Calculations on MgZn2Se3 (Cc) with r2SCAN yield an effective mass of electrons of 0.17 m₀.
Calculations on the (100) orthorhombic scandium tungstate surface with r2SCAN (remark: on (100), next to O and W) yield a r2SCAN E_act for H2_ads dissociation of 1.85 eV, a dissociative adsorption barrier of gas-phase H2 (r2SCAN) of 1.695 eV, an E_FS(H2 dissociation, adjacent fragments, r²SCAN) of 0.70 eV and a DFT-r2SCAN transition-state energy for bond cleavage in H2 of 1.69 eV.
With r2SCAN, we obtain for Ag8Cu8Hg7MnGe8S32 (I-4, no. 82) (remark: the magnetic order is undecided) a total magnetic moment per atom of 0.08 μB/atom.
With r2SCAN+U, we obtain for Rb2NiO2 (I4/mmm, no. 139) a modulus of elasticity in shear of 13 GPa and a modulus of elasticity in tension of 34 GPa.
With r2SCAN+U, we obtain for K3MnO3 (P21/c, no. 14) a total magnetic moment per atom of 0.00 μB/atom.
Calculations on Ag2InGaO4 (P-3m1) with r2SCAN+rVV10 yield an E_form of -1.32 eV atom⁻¹.
With r2SCAN+U+rVV10, we obtain for a (001)-oriented surface of MnCrO3(SeO3) (P21, no. 4) a VBM depth below vacuum of 7.72 eV.
With the study of a defect (r2SCAN, against HSE06's band edges), we obtain for silicon incorporated on the bismuth sublattice in Bi2Mg4O9 (P-3c1, no. 165) a ΔE_f of the defect at midgap under optimal growth conditions for its formation of 2.49 eV.